Calculated properties

tetragonal Ti$_2$WAl [#123] by PET-MAD-S 1.6 (machine-learned potential) -> lowest optical phonon at the zone centre (negative if imaginary) 176.7 cm⁻¹
ScAgSe2 [C2/m] by SevenNet-l3i5+D3(BJ) (machine-learned potential) -> lowest optical phonon at the zone centre (negative if imaginary) 37.12 cm⁻¹
rhombohedral Co$_2$NiPt$_2$ [#160] by EAM (force field) -> lowest optical phonon at the zone centre (negative if imaginary) 118.1 cm⁻¹
LiZrPtIn [P4/nmm] by MACE-MPA-0 (machine-learned potential) -> lowest optical phonon at the zone centre (negative if imaginary) 33.29 cm⁻¹
orthorhombic NiPtCuAl$_3$ [#25] by PET-OMat-S (machine-learned potential) -> lowest optical phonon at the zone centre (negative if imaginary) -105.9 cm⁻¹
NbCoNi2Si5 [Imm2] by PET-OMat-S (machine-learned potential) -> lowest optical phonon at the zone centre (negative if imaginary) 88.12 cm⁻¹
trigonal In$_4$NAsP$_2$ [#156] by PET-OMat-S (machine-learned potential) -> lowest optical phonon at the zone centre (negative if imaginary) 37.52 cm⁻¹
tetragonal Co$_2$Ni$_3$ [#139] by PBEsol -> lowest optical phonon at the zone centre (negative if imaginary) 131.9 cm⁻¹
TiSTe [I212121] by MACE-MPA-0 (machine-learned potential) -> lowest optical phonon at the zone centre (negative if imaginary) 31.33 cm⁻¹
tetragonal TiTa$_4$Cr$_5$ [#123] by PBEsol -> lowest optical phonon at the zone centre (negative if imaginary) 37.73 cm⁻¹
cubic TiV$_4$Mo [#216] by PET-OMat-S (machine-learned potential) -> lowest optical phonon at the zone centre (negative if imaginary) 172.8 cm⁻¹
orthorhombic CH$_4$N$_2$O [#18], 1 GPa by PET-MAD-S 1.6+D3(BJ) (machine-learned potential) -> lowest optical phonon at the zone centre (negative if imaginary) 58.88 cm⁻¹
rhombohedral CaCdPH [#166] by r2SCAN -> lowest optical phonon at the zone centre (negative if imaginary) 72.37 cm⁻¹
C12H4Br4O2 [P21/c], at 6 GPa by rVV10 -> lowest optical phonon at the zone centre (negative if imaginary) 51.86 cm⁻¹
trigonal Sn$_4$SSe$_6$Te [#156] by rVV10 -> lowest optical phonon at the zone centre (negative if imaginary) 14.47 cm⁻¹
orthorhombic Au$_4$In$_3$Sb [#65] by PET-OMat-S (machine-learned potential) -> lowest optical phonon at the zone centre (negative if imaginary) 27.82 cm⁻¹
orthorhombic PdNiCuIn [#47] by N12 -> lowest optical phonon at the zone centre (negative if imaginary) 96.13 cm⁻¹
triclinic C$_4$H$_6$O$_2$Te$_2$ [#2] by rVV10 -> lowest optical phonon at the zone centre (negative if imaginary) 38.49 cm⁻¹
orthorhombic Sr$_4$Al$_5$Zn [#38] by PBEsol (remark: doubtful: it relaxed to a cell whose proportions differ from the given one's by over 8%) -> lowest optical phonon at the zone centre (negative if imaginary) 55.01 cm⁻¹
Ba2Cu2Cd2O5 [C2/m] by SevenNet-0 (machine-learned potential) -> lowest optical phonon at the zone centre (negative if imaginary) 53.62 cm⁻¹
Sc5Sb4Se [Immm] by MACE-MPA-0 (machine-learned potential) -> lowest optical phonon at the zone centre (negative if imaginary) 59.80 cm⁻¹
tetragonal Ca$_2$Zn$_5$Al$_2$ [#123] by optPBE-vdW -> lowest optical phonon at the zone centre (negative if imaginary) -46.39 cm⁻¹
monoclinic Pb$_2$Hf$_2$ZrO$_8$ [#12] by MACE-MPA-0 (machine-learned potential) -> lowest optical phonon at the zone centre (negative if imaginary) 68.01 cm⁻¹
orthorhombic Al$_4$B$_3$Sb$_7$ [#44] by PET-OMat-S (machine-learned potential) -> lowest optical phonon at the zone centre (negative if imaginary) 42.83 cm⁻¹
TiSiC2 [P63mc], +3.6% shear strain between [0001] and [11-20] by PBEsol -> lowest optical phonon at the zone centre (negative if imaginary) 100.0 cm⁻¹
trigonal Pt$_3$Pd$_2$Cu [#164] by PET-OMat-S (machine-learned potential) -> lowest optical phonon at the zone centre (negative if imaginary) 36.08 cm⁻¹
monoclinic Mn$_6$Ga$_2$Al [#12] by MACE-MPA-0 (machine-learned potential) -> lowest optical phonon at the zone centre (negative if imaginary) 45.66 cm⁻¹
trigonal Mg$_4$SnSiO$_8$ [#156] by rigid-ion Morse (force field) -> lowest optical phonon at the zone centre (negative if imaginary) -64.81 cm⁻¹
orthorhombic Ni$_2$Pt$_7$ [#69] by PET-OMat-S (machine-learned potential) -> lowest optical phonon at the zone centre (negative if imaginary) 77.23 cm⁻¹
rhombohedral PdNi$_2$Si$_4$ [#166] by MACE-MPA-0 (machine-learned potential) -> lowest optical phonon at the zone centre (negative if imaginary) 82.22 cm⁻¹
orthorhombic NiPtSi$_4$ [#18] by HSE06 -> lowest optical phonon at the zone centre (negative if imaginary) 69.89 cm⁻¹
cubic Be$_4$OsGe [#216] by optPBE-vdW -> lowest optical phonon at the zone centre (negative if imaginary) 163.4 cm⁻¹